Computed values

At the anisotropic Eliashberg theory in r2SCAN level, MoAl₁₂ (#204) shows an anisotropic Eliashberg T_c (r2SCAN, with any spin-orbit correction) of 0.0 K.

At the anisotropic Eliashberg theory in r2SCAN level, Sc8N5 (R-3m) shows an anisotropic Eliashberg T_c (r2SCAN, with any spin-orbit correction) of 0.2 K.